r²SCAN run on RbMnI3 in P63/mmc finished: largest local magnetic moment (spin contribution) = 4.454 μ_B
WC run on CuSO4, two-dimensional (2D) nanosheet finished: largest local magnetic moment (spin contribution) = 0.000 μ_B